DFT results

amorphous Ta36Si24N40 (melt-quenched) was studied in PBEsol (remark: a learned potential made the glass), where its typical Si–Si nearest-neighbor distance equals 2.42 Å, its typical interatomic distance from silicon to the closest tantalum equals 2.61 Å, its typical interatomic distance from silicon to the closest nitrogen equals 2.82 Å, its typical Ta–Ta nearest-neighbor distance equals 2.92 Å, its typical interatomic distance from tantalum to the closest nitrogen equals 2.03 Å and its typical N–N nearest-neighbor distance equals 2.64 Å. Within PBEsol, vacancies created by randomly removing Si atoms in platinum silicide in Pnma (12% of Si sites, equivalent to 6.0 per 100 total lattice sites) (remark: the perfect host distorts too; a cell changed shape, which a film might not allow) is found to have a typical Si–Si nearest-neighbor distance of 2.79 Å, a typical distance d(Si–Pt) to the closest Pt atom of 2.39 Å and a typical Pt–Pt nearest-neighbor distance of 2.80 Å. Within PBEsol, Si randomly substituted for Ni in dinickel silicide in Pnma (9% of Ni sites, equivalent to 6.2 per 100 total lattice sites) is found to have a typical Si–Si nearest-neighbor distance of 2.56 Å, a typical distance d(Si–Ni) to the closest Ni atom of 2.28 Å and a typical Ni–Ni nearest-neighbor distance of 2.50 Å. Chemical (antisite) disorder in trimolybdenum silicide in Pm3̄n (degree of long-range order η = 0.50, 1 for perfect order, 0 for a random alloy) was studied in PBEsol, where its typical Si–Si nearest-neighbor distance equals 2.70 Å, its typical distance d(Si–Mo) to the closest Mo atom equals 2.64 Å and its typical Mo–Mo nearest-neighbor distance equals 2.45 Å.